Formula  Symmetry  System  Theory  Remark  Binding energy to the dislocation in charge state -1 (positive = attractive) [eV]  Binding energy to the dislocation in charge state 0 (positive = attractive) [eV]  Binding energy to the dislocation in charge state -2 (positive = attractive) [eV]
SiC  P63mc  Ni_Si at the C-core 90° Shockley partial in the basal plane, 4H polytype, Burgers vector 1/3⟨1-100⟩, line along ⟨11-20⟩, glide plane (0001), core structure: glide set, with the double-period reconstruction, one defect per 12.3 Å of line  r2SCAN  this method missed its lab check in Si  1.16  1.41  1.03